formula  symmetry  theory  density [g/cm³]  energy above competing phases [meV/atom]  cohesive energy [eV/atom]  experiment
dibarium titanate (Ba₂TiO₄)  No. 139  r2SCAN meta-GGA  5.99  15  6.15  Ba2TiO4 (P21/c): density = 5.3 g/cm³ (pycnometric)